Calculated properties

Task: estimate the HSE06 result for LaScSe2 in P4/mmm (on the lattice of YScSe2).
Answer: N(E) within ~0.2 eV of EF 0.493 states/eV per atom and mean magnitude of the group velocity on the Fermi surface 7.414 10⁵ m/s

Q: What does N12 give for Hf2VSi2Ge in Cmmm (on the lattice of Ti2VSi2Ge)?
A: The N(E) within ~0.2 eV of EF is 0.523 states/eV per atom.